According to PBEsol ΔSCF on r²SCAN+rVV10 geometries, an O atom (bonded to O, and to Si of the surface) of intact adsorbed O2 on bare (001) surface of C54-TiSi₂ (at a coverage of 0.64/nm²) (remark: not checked against measurements; the thin slab distorts; the surface is metastable, as it has a lower form; at best metastable, as a reacted form is lower) has an EB(O 1s) + Φ(adsorbate-free surface) − EB(O 1s of O bonded to 2 H in gas-phase H₂O) of -4.50 eV. At the HSE06 ΔSCF on r²SCAN geometries level, an O atom (neighbours Ga at 1.87 Å (which has 5 O), Zn at 2.05 Å (4 O), In at 2.14 Å (6 O), Zn at 2.17 Å (5 O); 3.65 Å from the defect) at interstitial H (charge -1; as H on metal; nearest metals In at 1.9 Å, Zn at 1.9 Å, Zn at 2.5 Å, In at 3.2 Å and In at 3.3 Å) in a-InGaZnO₄ cooled at a rate of 3 × 10¹² K/s (remark: not checked against measurements; a learned potential made the glass; usually not the lowest form at this charge; includes a lasting rearrangement of the glass; without the cell's charged background, about 0.2 eV higher per unit of positive charge) shows a XPS chemical shift ΔEb of the O 1s level relative to its mean in the defect-free film of -0.85 eV. At the r²SCAN ΔSCF level, the V_O defect in cubic yttria (charge 0, atom: O with 4 Y at 2.25 to 2.34 Å, 4.6 Å from the defect) (remark: such values missed their lab check) shows a binding-energy shift of the O 1s photoemission peak from its position in the defect-free material of 0.03 eV, an initial-state term of ΔEB(O 1s) (defective minus perfect crystal) of 0.09 eV and a ΔEB(O 1s) due to final-state effects (vs. the pristine host) of -0.06 eV. At the r²SCAN ΔSCF level, Ge on Ti's site in anatase TiO2 in I41/amd (charge 0, atom: O with 1 Ge at 1.89 Å and 2 Ti at 1.92 to 2.03 Å, 1.9 Å from the defect) (remark: such values missed their lab check) shows a binding-energy shift of the O 1s photoemission peak from its position in the defect-free material of 0.10 eV, an initial-state term of ΔEB(O 1s) (defective minus perfect crystal) of -0.04 eV and a ΔEB(O 1s) due to final-state effects (vs. the pristine host) of 0.14 eV. At the HSE06 ΔSCF level, an O atom (bonded to 2 Si at 1.62 to 1.63 Å with an angle of 123°; 2.0 Å into the amorphous SiO2 from the interface) in a stack of nitrided SiO₂ on (001) silicon (remark: atoms' shifts narrowly missed their lab check; one small model of the interface) shows an O 1s core-level shift with respect to the mean binding energy in the a-SiO₂ interior of -0.18 eV. According to r²SCAN ΔSCF, an O atom (neighbours Ga at 1.87 Å (which has 3 O), In at 2.14 Å (6 O), In at 2.32 Å (5 O); 3.74 Å from the defect) at an O vacancy holding one H (charge -1; as H on metal; the missing O was bonded to 1 Ga and 2 Zn; nearest metals Zn at 2.0 Å, Zn at 2.0 Å, Ga at 2.1 Å, In at 2.6 Å and Ga at 3.3 Å) in amorphous In-Ga-Zn-O (In:Ga:Zn = 5:1:3) (remark: not checked against measurements; a learned potential made the glass; metals trap two of the electrons, and in HSE06 such forms are almost never as stable as charge +1; without the cell's charged background, about 0.2 eV higher per unit of positive charge) has a XPS chemical shift ΔEb of the O 1s level relative to its mean in the defect-free film of -0.44 eV. At the LAK ΔSCF on r²SCAN geometries level, an O atom (neighbours Ga at 1.84 Å (which has 4 O), In at 2.08 Å (6 O), In at 2.10 Å (5 O); 2.47 Å from the defect) at an O vacancy (charge 0; the missing O was bonded to 3 In and 1 Ga; nearest metals Ga at 1.7 Å, In at 2.0 Å, In at 2.5 Å, In at 2.7 Å and In at 3.2 Å) in amorphous indium gallium oxide with an atomic In:Ga ratio of 1:1 (remark: not checked against measurements; a learned potential made the glass; it may ionize in a larger cell) shows a XPS chemical shift ΔEb of the O 1s level relative to its mean in the defect-free film of -0.14 eV. According to LAK ΔSCF on r²SCAN geometries, an O atom (of a hydroxyl; neighbours Zn at 2.04 Å (which has 5 O), Zn at 2.09 Å (4 O), In at 2.22 Å (6 O); H at 1.011 Å; 1.01 Å from the defect) at an O vacancy holding two H (charge +2; as one H on metal and a hydroxyl; the missing O was bonded to 2 In and 1 Ga; nearest metals Ga at 1.7 Å, In at 2.1 Å, Zn at 3.2 Å, In at 3.3 Å and Zn at 3.4 Å) in amorphous In-Ga-Zn-O (In:Ga:Zn = 5:1:6) (remark: a learned potential made the glass; without the cell's charged background, about 0.2 eV higher per unit of positive charge) has a XPS chemical shift ΔEb of the O 1s level relative to its mean in the defect-free film of 1.58 eV.